When C4H9NO4Se (space group Pc) (at 4.5 GPa) is calculated with HSE06+D3(BJ), the calculated minimum direct energy gap is 4.951 eV and the harmonic mean of the directional hole effective masses is 1.368 m_e.

We ran B3LYP on OSr2Te (space group P4/nmm, no. 129) (under 6 GPa) and found that its photon energy at which the absorption coefficient reaches 10 μm⁻¹ is 4.308 eV, its reflectivity at 589 nm is 14.48 %, its refractive index n (λ = 589 nm) is 2.228, its extinction coefficient at 589 nm is 0.000, its refractive index n (λ = 193 nm) is 2.464 and its extinction coefficient at 193 nm is 1.298.

We ran MACE-MPA-0 (machine-learned potential) on InNi4SbSn2 (space group I4/mmm, no. 139) (remark: without LO-TO splitting) and found that its maximum zone-center phonon frequency (no LO-TO splitting) is 177 cm^-1.

We ran DFT (r2SCAN) on CdCu4Ti (space group F-43m, no. 216) and found that its near-Fermi-level density of states (DOS, window half-width ≈ 0.2 eV) is 0.325 states/eV per atom, its VRH shear modulus G is 68.70 GPa, its modulus of elasticity (Hill average) is 177.7 GPa, its C11 is 219.3 GPa, its C12 is 105.4 GPa and its C44 is 77.87 GPa.

We ran M06-SX on PbGe2Se3 (space group P21/m) (on the lattice of PbSn2Se3) and found that its calculated minimum direct energy gap is 0.731 eV.

When CoCuPdPt (space group F-43m, no. 216) is calculated with EAM (force field), the lowest zone-center optical phonon frequency (negative if imaginary) is 142.8 cm^-1.

We ran DFT (r2SCAN) on Ba2RuFeO6 (space group Fm-3m) (+1.5% uniaxial strain along [111], other dimensions held) and found that its net magnetic moment μ is 0.80 μB/atom.

We ran DFT-LDA on Cu2Si2Zn (space group C2/m, no. 12) ((001) in-plane biaxial strain of -2%) and found that its near-Fermi-level density of states (DOS, window half-width ≈ 0.2 eV) is 0.269 states/eV per atom.

We ran GAM on CdHg2S3 (space group Cc, no. 9) and found that its V/N is 27.7 Å³/atom.

When Na2ThSb2 (space group P-3m1) (+0.75% shear strain between [1-100] and [11-20]) is calculated with DFT (r2SCAN), the strain energy is 0.137 meV atom⁻¹ and the τ is 0.185 GPa.

We ran hybrid DFT (HSE06) on Br6Tl2W (space group Fm-3m, no. 225) ((111) in-plane biaxial strain of -1%) (remark: doubtful: the cell isn't fully relaxed) and found that its calculated band gap Eg is 0.23 eV.

When ISe2 (space group C2/m, no. 12) is calculated with rev-vdW-DF2 (remark: doubtful: the gap is so narrow that the bands may be crossed or inverted), the calculated band gap Eg is 0.14 eV.

When Br6GeSr (space group Fm-3m, no. 225) is calculated with r²SCAN-L (remark: doubtful), the harmonic mean of the directional hole effective masses is 1.746 m_e.

When Nb4PtRu5 (space group C2/m, no. 12) is calculated with PET-MAD-S 1.6 (machine-learned potential), the enthalpy of formation is -0.37 eV/atom.

When HgMg2S3 (space group P3m1, no. 156) is calculated with PET-OMat-S (machine-learned potential), the lowest zone-center optical phonon frequency (negative if imaginary) is 37.93 cm^-1.

When La3Ru2Ge3 (space group C2/m) (+2% biaxial strain in the (010) plane, other dimensions held) is calculated with DFT (PBEsol), the calculated band gap Eg is 0.00 eV.

We ran PBEsol+DMFT on Hf2S2Se4V (space group Cm, no. 8) (+2% biaxial strain in (001), no Poisson relaxation) and found that its largest paramagnetic-state d-shell local moment at long times is 1.259 μ_B, its maximum short-time (τ = 0) d-shell moment is 2.015 μ_B and its quasiparticle mass enhancement is 2.257.

We ran MACE-MPA-0 (machine-learned potential) on CoSmY (space group Immm, no. 71) and found that its V/N is 25.2 Å³/atom.

When AlTa2 (space group I4/mmm, no. 139) is calculated with hybrid DFT (HSE06), the calculated band gap Eg is 0.00 eV. Experiment gives AlTa2 (P42/mnm) a band gap of 0 eV (metallic, no gap).

When TiPt2SSe5 (space group P3m1) (+3% biaxial strain in the (0001) plane, other dimensions held) is calculated with GFN1-xTB (tight binding) (remark: doubtful: it relaxed to a cell whose proportions differ from the given one's by over 8%), the near-Fermi-level density of states (DOS, window half-width ≈ 0.2 eV) is 1.249 states/eV per atom, the strain energy is 15.19 meV atom⁻¹ and the direction-averaged in-plane stress σip (positive for tension) is 4.159 GPa.

When anti-Ruddlesden–Popper Ca4As2O (space group I4/mmm) (+0.75% biaxial strain in the (100) plane) is calculated with DD-r²SCANH, the calculated minimum direct energy gap is 2.449 eV.

When Ag3MnF7 (space group Cm) is calculated with DFT (PBEsol), the maximum atom-resolved spin moment is 2.481 μ_B.

We ran r²SCAN+D3(BJ) on orthorhombic Ge2Mo and found that its near-Fermi-level density of states (DOS, window half-width ≈ 0.4 eV) is 0.135 states/eV per atom.

When CSi4Sn (space group P3m1, no. 156) ((0001) in-plane biaxial strain of -1%) is calculated with rev-vdW-DF2, the calculated band gap Eg is 0.00 eV.

We ran HSE12s on MnO6RaTe (space group P312, no. 149) (under 6 GPa) and found that its maximum atom-resolved spin moment is 3.043 μ_B.

When Te3W (space group Cmcm, no. 63) (strained +1.8% in shear between [001] and [100]) is calculated with DFT (r2SCAN), the near-Fermi-level density of states (DOS, window half-width ≈ 0.2 eV) is 0.365 states/eV per atom.

When 3R-NbS2 is calculated with HSEsol, the calculated band gap Eg is 0.00 eV. Experiment gives NbS2 (2H, P63/mmc) a band gap of 0 eV (a metal, no gap).

We ran r²SCAN+rVV10 on Ru2O2BrCl3 (space group C2) and found that its ρ_calc is 4.649 g cm⁻³, its mean NN distance is 2.127 angstrom, its cell parameter a is 5.112 angstrom, its unit cell dimension b is 11.49 angstrom, its unit cell dimension c is 5.115 angstrom and its interaxial angle β in the conventional cell is 91.19 degrees.

We ran DFT (PBEsol) on As3Cd2PPbSn (space group P1, no. 1) ((001) in-plane biaxial strain of +3%) and found that its strain energy is 9.260 meV atom⁻¹ and its direction-averaged in-plane stress σip (positive for tension) is 1.767 GPa.

When Bi3SbSeTe5 (space group R3m, no. 160) is calculated with rev-vdW-DF2, the V/N is 33.2 Å³/atom.

We ran DFT (PBEsol) on AsMnNi2 (space group P4/mmm, no. 123) ((001) in-plane biaxial strain of -0.8%) and found that its net magnetic moment μ is 0.00 μB/atom.

When In6AsP5 (space group P31m) (+4.5% shear strain between [11-20] and [1-100]) is calculated with DFT (PBEsol), the calculated band gap Eg is 0.32 eV.